one excess H₂O, molecular or hydrolysed into two hydroxyls, in a-InZnO (In:Zn = 1:3), at a site beside a void where it rests at charge 0 as two hydroxyls, with O bonded to Zn at 2.00 Å, In at 2.14 Å, Zn at 2.15 Å, and O bonded to Zn at 1.94 Å, Zn at 2.02 Å, Zn at 2.10 Å by HSE06 (remark: a learned potential made the glass; not checked against measurements, and a related check on crystals missed; one site in one model; includes a lasting rearrangement of the glass) → energy as two hydroxyls less that as the whole molecule -0.45 eV